formula & case & method & remark & result \\
\hline
crystalline germanium (Fd-3m) with 6.8×10²⁰ cm⁻³ of zinc impurities occupying 1.56% of the lattice sites & periodically repeated neutral dopants, lattice constants fixed at the undoped r2SCAN values, no SOC, L-point conduction band edge & r²SCAN & the same calculation in HSE06 missed its lab check; the band edge that is followed isn't the host's outermost in this method & calculated change in the band gap (undoped host with as many holes in jellium) 0.015 eV \\
InAlP₂ in the P-4m2 structure with 3.12% substitution of In by Be (3.4×10²⁰ cm⁻³) & ordered alloy, periodic dopants in charge state q = 0, undoped lattice parameters from r2SCAN, w/o SOC & LAK on r2SCAN geometries & the same calculation in HSE06 missed its lab check & calculated change in the band gap (undoped host with as many holes in jellium) 0.012 eV; optical effective mass (undoped host with as many holes in jellium) 0.637 m_e; unscreened plasma energy (undoped host with as many holes in jellium) 0.858 eV \\
HfS2 (P-3m1) with P on 5.56% of the S sites (1.7×10²¹ cm⁻³) & layered bulk crystal, periodic neutral dopants, pristine r2SCAN+rVV10 cell, no SOC & TASK on r2SCAN+rVV10 geometries & the same calculation in HSE06 missed its lab check & calculated change in the band gap (undoped host with as many holes in jellium) 0.064 eV; optical effective mass (undoped host with as many holes in jellium) 0.971 m_e; unscreened plasma energy (undoped host with as many holes in jellium) 1.53 eV \\
wurtzite CdSe (P63mc) with an I-for-Se substitution level of 1.39%, 2.4×10²⁰ per cm³ & ordered doping with neutral centers, lattice parameters constrained to undoped r2SCAN+rVV10 values, excluding spin-orbit coupling & r²SCAN & the same calculation in HSE06 missed its lab check & calculated change in the band gap (undoped host with as many electrons in jellium) -0.007 eV; rise of the absorption edge (undoped host with as many electrons in jellium) 0.900 eV; optical effective mass (undoped host with as many electrons in jellium) 0.260 m_e; unscreened plasma energy (undoped host with as many electrons in jellium) 1.14 eV \\
InP (F-43m) with Mn on 3.12% of the In sites (6.1×10²⁰ cm⁻³) & periodic array of neutral dopants, at the undoped r2SCAN+rVV10 lattice, site symmetry -43m, no spin-orbit coupling & TASK on r2SCAN geometries & the same calculation in HSE06 missed its lab check & calculated change in the band gap (undoped host with as many holes in jellium) 0.015 eV; rise of the absorption edge (undoped host with as many holes in jellium) 0.343 eV; optical effective mass (undoped host with as many holes in jellium) 0.500 m_e; unscreened plasma energy (undoped host with as many holes in jellium) 1.30 eV \\
Sn-doped GaAs (F-43m, 6.9×10²⁰ cm⁻³, 3.12% of As sites substituted) & periodically doped with neutral impurities, r2SCAN cell parameters from before doping, excluding SOC & HSE06 on r2SCAN geometries & this method missed its lab check & calculated change in the band gap (undoped host with as many holes in jellium) -0.017 eV; rise of the absorption edge (undoped host with as many holes in jellium) 0.424 eV; optical effective mass (undoped host with as many holes in jellium) 0.401 m_e; unscreened plasma energy (undoped host with as many holes in jellium) 1.54 eV \\
AlAs:S (F-43m, [S] = 1.4×10²¹ cm⁻³, 6.25% of the As sublattice) & periodically doped with neutral impurities, r2SCAN cell parameters from before doping, excluding SOC & LAK on r2SCAN geometries & the same calculation in HSE06 missed its lab check & calculated change in the band gap (undoped host with as many electrons in jellium) -0.010 eV; optical effective mass (undoped host with as many electrons in jellium) 0.461 m_e; unscreened plasma energy (undoped host with as many electrons in jellium) 2.02 eV \\
W-doped InGaZnO₄ (R3m, 4% of Zn sites, 4.9×10²⁰ cm⁻³) & Ga and Zn on distinct layers, neutral supercell dopants, host r2SCAN lattice constants, 3m site symmetry, SOC neglected & LAK on r2SCAN geometries & the same calculation in HSE06 missed its lab check & calculated change in the band gap (undoped host with as many electrons in jellium) 0.012 eV; rise of the absorption edge (undoped host with as many electrons in jellium) 1.133 eV; optical effective mass (undoped host with as many electrons in jellium) 0.415 m_e; unscreened plasma energy (undoped host with as many electrons in jellium) 1.81 eV \\
ZnTe:Cl (F-43m, [Cl] = 1.1×10²¹ cm⁻³, 6.25% of the Te sublattice) & ordered doping with neutral centers, lattice parameters constrained to undoped r2SCAN+rVV10 values, excluding spin-orbit coupling & HSE06 on r2SCAN geometries & this method missed its lab check & calculated change in the band gap (undoped host with as many electrons in jellium) -0.024 eV \\
heavily Zr-doped α-Ga₂O₃ (R-3c), [Zr] = 6.5×10²⁰ cm⁻³ (1.56% of Ga sites) & periodically doped with neutral impurities, r2SCAN cell parameters from before doping, excluding SOC & r²SCAN & the same calculation in HSE06 missed its lab check & calculated change in the band gap (undoped host with as many electrons in jellium) -0.009 eV; optical effective mass (undoped host with as many electrons in jellium) 0.373 m_e; unscreened plasma energy (undoped host with as many electrons in jellium) 1.55 eV \\
AlP (F-43m) with Te on 1.56% of the P sites (3.8×10²⁰ cm⁻³) & periodic array of neutral dopants, at the undoped r2SCAN lattice, no spin-orbit coupling & r²SCAN & the same calculation in HSE06 missed its lab check & calculated change in the band gap (undoped host with as many electrons in jellium) -0.005 eV; optical effective mass (undoped host with as many electrons in jellium) 0.386 m_e; unscreened plasma energy (undoped host with as many electrons in jellium) 1.16 eV \\
rhombohedral InGaZnO₄ (R3m) with I substituting for 2.78% of the O (1.4×10²¹ dopants per cm³) & separate Ga and Zn layers, neutral dopants (periodic supercell), site neighbored by 1 Ga and 3 Zn, pristine r2SCAN lattice, spin-orbit coupling excluded & TASK on r2SCAN geometries & the same calculation in HSE06 missed its lab check & calculated change in the band gap (undoped host with as many electrons in jellium) -0.034 eV; rise of the absorption edge (undoped host with as many electrons in jellium) 1.243 eV; optical effective mass (undoped host with as many electrons in jellium) 0.473 m_e; unscreened plasma energy (undoped host with as many electrons in jellium) 1.99 eV \\